Simulation summary

When an orthorhombic ordered Zr0.5Ti0.5Si(010) slab (Pmn2_1, no. 31) (20.3 Å film) is calculated with PBE, the density of states within about 0.2 eV of the Fermi level is 0.492 states/eV per atom.

When a (100)-oriented slab of manganese aluminum germanide (about 10 Å thick, with Fe for the outermost Mn) is calculated with PBE+rVV10L, the density of states within about 0.2 eV of the Fermi level is 0.537 states/eV per atom, the spin polarisation near the Fermi level is -19.08 % and the largest spin moment on one atom is 2.353 μB.

When a tetragonal CoFe2Ni2(110) slab (I4mm, no. 107) (6.9 Å film) is calculated with PBEsol, the density of states within about 0.2 eV of the Fermi level is 1.068 states/eV per atom, the spin polarisation near the Fermi level is -69.79 % and the largest spin moment on one atom is 2.924 μB.

We ran rev-vdW-DF2 on a two-dimensional crystal of 6R-tantalum disulphide (1 layer) and found that its density of states within about 0.2 eV of the Fermi level is 0.754 states/eV per atom.

When a (0001)-oriented slab of HfSn2 (about 13 Å thick) is calculated with WC, the density of states within about 0.2 eV of the Fermi level is 0.620 states/eV per atom.

We ran r2SCAN+SOC on a monoclinic Ag2CuSn(100) slab (P2_1/m, no. 11) (4.9 Å film) (remark: doubtful) and found that its density of states within about 0.2 eV of the Fermi level is 0.347 states/eV per atom.

We ran PBEsol on a monoclinic Ni2Pt(010) slab (P2_1/m, no. 11) (5.3 Å film) and found that its density of states within about 0.2 eV of the Fermi level is 1.914 states/eV per atom, its spin polarisation near the Fermi level is -78.02 % and its largest spin moment on one atom is 0.862 μB.

When the (11-20) surface of HfZrVN3 (P3m1) (6.3 Å film) is calculated with r²SCAN (remark: doubtful), the density of states within about 0.2 eV of the Fermi level is 0.530 states/eV per atom.

We ran r²SCAN on a monoclinic Bi2In2Ni3(001) slab (C2/m, no. 12) (5.1 Å film) and found that its density of states within about 0.2 eV of the Fermi level is 0.525 states/eV per atom.

When a (110)-oriented slab of AgCuNiSn (about 9 Å thick) is calculated with PBE, the density of states within about 0.2 eV of the Fermi level is 0.462 states/eV per atom.

We ran RPBE on the (110) surface of δ-TiH2 (Fm-3m) (7.7 Å film) and found that its density of states within about 0.2 eV of the Fermi level is 0.473 states/eV per atom.

When a CsCl-type LiPd(110) slab (4.2 Å film) is calculated with revPBE, the density of states within about 0.2 eV of the Fermi level is 0.427 states/eV per atom.

We ran PBEsol on a trigonal CMoW(11-20) slab (P3m1, no. 156) (4.5 Å film) and found that its density of states within about 0.2 eV of the Fermi level is 0.929 states/eV per atom.

We ran PBE on an orthorhombic NbSi2Ti(010) slab (Immm, no. 71) (9.1 Å film) and found that its density of states within about 0.2 eV of the Fermi level is 0.616 states/eV per atom.

When a two-dimensional crystal of tetragonal cobalt monoselenide (P4/nmm, no. 129) (3 layers) is calculated with LDA (remark: doubtful: the average over energy may be far from the value at the Fermi level itself, and can even change the other way), the density of states within about 0.2 eV of the Fermi level is 1.141 states/eV per atom.

We ran WC on tetragonal indium metal (I4/mmm, no. 139) and found that its density of states within about 0.2 eV of the Fermi level is 0.441 states/eV per atom and its mean Fermi velocity is 15.16 10⁵ m/s.

When trigonal CMoNNb (P3m1, no. 156) is calculated with PBE, the density of states within about 0.2 eV of the Fermi level is 0.316 states/eV per atom, the mean Fermi velocity is 3.401 10⁵ m/s, the shear modulus (Hill average) is 196.7 GPa, the Young's modulus (Hill average) is 488.2 GPa, the elastic constant C11 is 495.3 GPa and the elastic constant C12 is 215.2 GPa.

When a trigonal CN2Zr3(10-10) slab (P-3m1, no. 164) (8.5 Å film) is calculated with LDA, the density of states within about 0.2 eV of the Fermi level is 0.337 states/eV per atom.

We ran PW91 on cubic PdPt3 (Pm-3m, no. 221) and found that its density of states within about 0.2 eV of the Fermi level is 1.810 states/eV per atom and its mean Fermi velocity is 3.093 10⁵ m/s.

When rhombohedral AlGaPSb (R3m, no. 160) is calculated with LDA (remark: doubtful), the density of states within about 0.2 eV of the Fermi level is 0.036 states/eV per atom.

We ran r²SCAN on tetragonal copper monoxide (P4_2/mmc, no. 131) and found that its density of states within about 0.2 eV of the Fermi level is 0.540 states/eV per atom and its mean Fermi velocity is 3.051 10⁵ m/s.

When a hexagonal C2NZr3(10-10) slab (P6_322, no. 182) (4.9 Å film) is calculated with LDA, the density of states within about 0.2 eV of the Fermi level is 0.577 states/eV per atom.

When hexagonal CaNi2Si (P6_3/mmc, no. 194) is calculated with LDA, the density of states within about 0.2 eV of the Fermi level is 0.554 states/eV per atom.

We ran revPBE+D3(BJ) on a cubic Bi3Sr(111) slab (Pm-3m, no. 221) (11.5 Å film) and found that its density of states within about 0.2 eV of the Fermi level is 0.672 states/eV per atom.